Calculated properties

Q: What does PET-MAD-S 1.6 (machine-learned potential) give for BeO [P42/mnm] (+2% uniaxial strain along [110])?
A: The lowest zone-centre optic mode frequency (negative when imaginary) is 182.2 cm-1.

Task: estimate the PET-MAD-S 1.6 (machine-learned potential) result for As5GaIn4 [Cm].
Answer: average volume per atom 27.2 Å³ per atom

Q: What does r2SCAN meta-GGA give for AlF6Fr2Na [Fm-3m] (remark: doubtful)?
A: The hole conductivity effective mass (directional harmonic mean) is 3.189 m₀.

Q: What does DFT (PBEsol) give for Hf2N2S [I4/mmm]?
A: The lowest zone-centre optic mode frequency (negative when imaginary) is 26.81 cm-1.